DFT results

crystal	space group	system	functional	remark	result
PdNi3B2	Fmm2, no. 42	-	BEEF-vdW	-	near-Fermi-level density of states (DOS, window half-width ≈ 0.2 eV) 0.596 states/eV per atom
W2CoNiAl4	P4/mmm, no. 123	-	MACE-MPA-0 (machine-learned potential)	-	elastic stiffness constant C44 104.1 GPa; isotropic Poisson ratio (VRH) 0.347; longitudinal acoustic velocity (polycrystalline average) 5.511 km/s; polycrystalline shear wave velocity 2.670 km/s; Debye temperature from elastic constants 376.6 K
thortveitite-type In2Ge2O7	C2/m	+4.5% shear strain between [001] and [010]	r2SCAN-L	-	reciprocal of the direction-averaged inverse hole effective mass 1.276 m_0; E_strain 5.330 meV atom⁻¹; τ_shear 2.936 GPa
La3Cu2Sn4	C2/m, no. 12	+1% biaxial strain in the (100) plane	DFT-r2SCAN	-	theoretical band-gap energy 0.00 eV
Zr2CoNi	Amm2, no. 38	-3% uniaxial strain along [001], other dimensions held	TPSS	-	near-Fermi-level density of states (DOS, window half-width ≈ 0.2 eV) 0.822 states/eV per atom; average band velocity magnitude at EF 3.109 10⁵ m/s
Pd2Ni2Al	I4/mmm, no. 139	-	DFT-PBEsol	-	volume 12.7 Å^3/atom
ordered Cu2ZrTe2.5S0.5	Cm, no. 8	+4.5% biaxial strain in the (001) plane, other dimensions held	DFT-HSE06	-	theoretical band-gap energy 0.92 eV
ZrMo2SnSe8	P2/m, no. 10	-	DFT (LDA)	doubtful: it includes the strain energy of another functional's geometry	formation enthalpy -0.52 eV/atom
MgFe2Pd9	I4/mmm, no. 139	I4/mmm order with 67% unlike pairs	DFT-PBEsol	-	theoretical band-gap energy 0.00 eV
Al3BN4	Imm2	-	DFT-r2SCAN	-	me* 0.44 m_0
Ga4Al2P3As3	Pm, no. 6	+2.4% uniaxial strain along [100]	DFT-PBEsol	-	volume 21.7 Å^3/atom
SrBi2PbO6	R3, no. 146	on the lattice of SrBi2TiO6	DD-r2SCANH	-	theoretical band-gap energy 3.45 eV